compound & space group & theory & result \\
\hline
SnHf2SiO8 & Cmmm & TM & calculated bandgap energy 2.08 eV \\
MgHfF$_6$ & Fm-3m, no. 225 & PBEsol & low-frequency dielectric constant 5.4 \\